Formula, Symmetry, Case, Method, Remark, Result
CuHf4S8, F-43m, -, DFT-r2SCAN, -, states at the Fermi level per eV per atom of its element (Cu 3d) 0.040; states at the Fermi level per eV per atom of its element (Hf 5d) 0.60; states at the Fermi level per eV per atom of its element (S 3p) 0.061
ZnNiFe4O8, R3m, -, r2SCAN+U, -, other spins edge below the valence band top 0.60 eV; other spins edge above the conduction band bottom 0.47 eV
La2Ni9Ge, Cmmm, -, DFT-r2SCAN, -, mean Bader basin volume (La) 19.2 Å³; mean Bader basin volume (Ni) 12.9 Å³; mean Bader basin volume (Ge) 15.9 Å³
Li2Tl2NpSe4, C2/m, -, r2SCAN+rVV10, -, largest spin moment within a sphere 3.07 μB
RbHg(OCN)3, Pnma, -, DFT-r2SCAN, -, field gradient Vzz (Rb) -1.55 ×10²¹ V/m²; field gradient's asymmetry (Rb) 0.73; quadrupole coupling size (Rb) 5.02 MHz; highest NQR line (Rb) 2.73 MHz
MnPtTeO6, P-31c, -, r2SCAN+U shifted to the HSE06 gap, -, refractive index at 589 nm (across c) 2.42; refractive index at 589 nm (along c) 2.17
Pd4PtAu, P4/mmm, -, DFT-r2SCAN, -, mean Bader basin volume (Pd) 14.8 Å³; mean Bader basin volume (Pt) 16.3 Å³; mean Bader basin volume (Au) 17.0 Å³
K3AgGe4, Pmmn, -, DFT-HSE06, -, calculated band gap 1.30 eV
KLaSiS4, P21, -, r2SCAN+rVV10, -, energy of formation -1.71 eV per atom
Pt8Ga2Sn, C2/m, -, DFT-r2SCAN, -, plasma frequency 4.13 eV; rms Fermi velocity 4.68 ×10⁵ m/s; resistivity times mean free path 14.8 ×10⁻¹⁶ Ω m²; lowest plasma frequency 3.77 eV; highest plasma frequency 4.71 eV; resistivity times mean free path along best axis 12.1 ×10⁻¹⁶ Ω m²
CeNi2Sn2, I4/mmm, -, DFT-r2SCAN, -, resistivity times mean free path along worst axis 16.6 ×10⁻¹⁶ Ω m²
Nb2NiP, P21/m, -, DFT-r2SCAN, -, states at the Fermi level per eV per atom of its element (Nb 4d) 0.68; states at the Fermi level per eV per atom of its element (Ni 3d) 0.58; states at the Fermi level per eV per atom of its element (P 3p) 0.063
orthorhombic NdCrO3, -, -, r2SCAN+U, -, field gradient Vzz (Cr) 0.29 ×10²¹ V/m²; field gradient's asymmetry (Cr) 0.65; quadrupole coupling size (Cr) 1.07 MHz; highest NQR line (Cr) 0.570 MHz
VCrPd4, P4/mmm, -, DFT-r2SCAN, -, calculated band gap 0.00 eV
Ba3Pd4Cu4, I-43m, -, DFT-r2SCAN, -, interband ε2 (0.5 eV) 12; interband ε2 (0.75 eV) 23; interband ε2 (1 eV) 33; interband ε2 (1.25 eV) 34; interband ε2 (1.5 eV) 29; interband ε2 (2 eV) 20
Lu2O2Se, P63/mmc, -, r2SCAN shifted to the HSE06 gap, -, refractive index at long wavelengths 2.29; electronic permittivity 5.25; refractive index at 589 nm 2.36; birefringence at long wavelengths 0.036; birefringence at 589 nm 0.036; Abbe number 25
BaSr2, Cmcm, -, DFT-r2SCAN, -, plasma frequency 1.26 eV; rms Fermi velocity 2.65 ×10⁵ m/s; resistivity times mean free path 95.5 ×10⁻¹⁶ Ω m²; lowest plasma frequency 0.92 eV; highest plasma frequency 1.67 eV; resistivity times mean free path along best axis 58.9 ×10⁻¹⁶ Ω m²
Tl2PuI4Br2, C2/m, -, DFT-HSE06, -, calculated least direct gap 1.50 eV
K4CeTb3S8, R-3m, -, r2SCAN+rVV10, -, nearest neighbours (Tb–S) 2.77 Å; nearest neighbours (Ce–S) 2.84 Å; nearest neighbours (K–S) 3.14 Å
C20H20CoN2O8, P-1, -, r2SCAN+rVV10, -, mean Bader charge (N) -1.32 e; mean Bader charge (H) 0.19 e; mean Bader charge (Co) 1.43 e; mean Bader charge (C) 0.36 e; mean Bader charge (O) -1.24 e
Mg3HfCu8, P3m1, -, DFT-r2SCAN, -, permittivity at 633 nm (ε1) -13; permittivity at 633 nm (ε2) 18
Ca3(BO3)P, P63/mmc, -, r2SCAN+SOC, -, valence spin splitting 0.00 meV; valence spin splitting coefficient α 0.00 eV Å; conduction spin splitting 0.00 meV; conduction spin splitting coefficient α 0.00 eV Å
ZnMn10N8, C2/m, -, DFT-r2SCAN, -, net moment 0.00 μB per atom
Pd8AuSi2, Immm, -, DFT-r2SCAN, -, mean Bader basin volume (Pd) 15.6 Å³; mean Bader basin volume (Au) 17.1 Å³; mean Bader basin volume (Si) 11.0 Å³
Sc8PTe4S3, R-3m, -, DFT-r2SCAN, "metallic, and in good metals electrons carry most of the heat", bulk over shear modulus 1.61; longitudinal sound speed 5.63 km/s; transverse sound speed 3.28 km/s; mean sound speed 3.64 km/s; Debye temperature 390 K; minimum lattice thermal conductivity 0.88 W/(m K)
BiCuHfS4, Imma, -, r2SCAN shifted to the HSE06 gap, -, refractive index at 589 nm (along a) 3.73; refractive index at 589 nm (along b) 3.33; refractive index at 589 nm (along c) 3.64
Ba2Cu2O3, C2/m, -, DFT-r2SCAN, -, mean electron mass 1.00 electron masses
La7CuBr12, R-3, -, r2SCAN+rVV10, -, states at the Fermi level per eV per atom of its element (La 5d) 0.91; states at the Fermi level per eV per atom of its element (La 4f) 0.083; states at the Fermi level per eV per atom of its element (Cu 3d) 0.25; states at the Fermi level per eV per atom of its element (Br 4p) 0.032
Ta3Fe, Pm-3n, -, DFT-r2SCAN, -, volume 16.5 Å³ per atom
NaAc2OsO6, P21/c, 189Os Mössbauer spectroscopy, DFT-r2SCAN, -, isomer shift against a source of ¹⁸⁹Ir (Os) -0.16 mm/s
TiMn, Pm-3m, -, DFT-r2SCAN, -, site moments (Ti) -0.80 μB
Sc4C2SbS, P-6m2, -, DFT-r2SCAN, -, "electrons per atom (filled shells, Sc 3d) 1.7; band centre from the Fermi level (filled shells, Sc 3d) -2.85 eV; electrons per atom (filled shells, C 2p) 3.5; band centre from the Fermi level (filled shells, C 2p) -2.11 eV; electrons per atom (filled shells, Sb 5s) 1.7; band centre from the Fermi level (filled shells, Sb 5s) -9.62 eV"